First-principles data

bare Rh(111), surface Rh atom (bonded to 9 Rh, and to Ti of the adsorbate; level with the adsorbate-free surface's top heavy atom) beside intact adsorbed TiCl4, coverage 1.01 per nm² by r2SCAN on r2SCAN+rVV10 geometries => ground-state partial charge on Rh from Bader analysis -0.28 e, net Bader charge of the core-ionized rhodium atom, core-hole charge included -0.35 e